Computed values

r2SCAN meta-GGA gives Li4BaMgTe4 (space group I-4m2) a mass density of 4.14 g/cm³ and an atomization energy per atom of 3.21 eV atom⁻¹.
the learned potential PET-MAD, at its own relaxed structure and not DFT's predicts that AcPdAsN (space group P4/nmm) has a MLIP-relaxed volume of 21.17 Å3/atom, a ML-potential energy of formation for structures optimised with the same potential of -0.771 eV atom⁻¹ and a MLIP energy above competing phases (MLIP-relaxed structures) of 218 meV atom⁻¹.
HSE06 hybrid DFT gives Cs2In2IBr5 (space group I4) a calculated minimum direct energy gap of 1.96 eV.
r2SCAN meta-GGA gives NaBaAs (space group P-62m) a volume per atom of 30.3 Å3/atom.
r2SCAN meta-GGA predicts that UCr4C4 (space group I4/m) (nonmagnetic calculation) has a heat of formation of -0.09 eV atom⁻¹.
r2SCAN meta-GGA predicts that LiCuGe (space group I4mm) has a volume per atom of 13.4 Å3/atom.
r2SCAN+U predicts that Mn4Al5Cr3O16 (space group Pm) has a heat of formation of -2.73 eV atom⁻¹.
HSEsol predicts that BaPtF6 (barium hexafluoroplatinate) (space group R-3) has a volume per atom of 14.0 Å3/atom.
r2SCAN+U gives CeMo2O7 (space group I4/mmm) a net magnetic moment μ of 0.00 Bohr magnetons per atom.
r2SCAN meta-GGA predicts that LiV3O6(TeO3)2 (space group P-1) has a calculated band gap E_g of 2.14 eV.
GGA-PBE predicts that TiV2S3 (space group P63/mmc) has a heat of formation of -1.07 eV atom⁻¹.
PBE0 predicts that Ba3Br2F4 (space group I4/mmm) has a calculated band gap E_g of 6.94 eV.